First-principles data

We ran DFT (PBEsol) on silver replacing palladium (site 3 of 3) in FePd3 (C2/m, monoclinic) (1 in 24) (remark: doubtful: it relaxed to a cell whose proportions differ from the given one's by over 8%) and found that its substitutional energy is 0.41 eV. When Sr substituting for Rb in RbCu2I3 (Pnma) (1 in 8) is calculated with vdW-DF2 (remark: doubtful: it includes the strain energy of another functional's geometry), the substitutional energy is 0.83 eV. We ran HSE06 hybrid DFT on sodium replacing magnesium in CsK3Mg2Pb2 (Pm, monoclinic) (1 in 8) (remark: doubtful: it includes the strain energy of another functional's geometry) and found that its substitutional energy is 0.48 eV. We ran r²SCAN+rVV10 on copper replacing manganese in MnGa12 (Im-3, cubic) (1 in 4) (remark: doubtful: it includes the strain energy of another functional's geometry) and found that its substitutional energy is 0.67 eV. When gallium replacing tin (next to 6 Nb and 6 Sn) in TiNbCSn (P-6m2, hexagonal) (1 in 8) is calculated with BEEF-vdW, the substitutional energy is -0.65 eV. When sulfur replacing nitrogen in HfTiN (P3m1, trigonal) (1 in 9) is calculated with r²SCAN-L (remark: doubtful: it includes the strain energy of another functional's geometry), the substitutional energy is 1.49 eV. When bromine replacing chlorine in KClF2 (R-3m, rhombohedral) (1 in 8) is calculated with DFT (PBEsol), the substitutional energy is -0.39 eV. When zinc replacing palladium in ScPd2Cu (P4/mmm, tetragonal) (1 in 16) is calculated with HSE06 hybrid DFT, the substitutional energy is 2.33 eV. When chlorine replacing sulfur (site 2 of 4) in Hg3Zn4S7 (I-4m2, tetragonal) (1 in 14) is calculated with DFT (PBEsol), the substitutional energy is 0.60 eV. When Mg substituting for In in Hf2Nb2In (I4/mmm) (1 in 5) is calculated with vdW-DF2 (remark: doubtful: it includes the strain energy of another functional's geometry), the substitutional energy is -0.01 eV. We ran r2SCAN meta-GGA on rhodium replacing calcium in powellite (CaMoO4) (1 in 8) and found that its substitutional energy is 8.33 eV. We ran r2SCAN meta-GGA on chromium replacing copper in B2 PdCu (Pm-3m, cubic) (1 in 16) and found that its substitutional energy is -0.18 eV.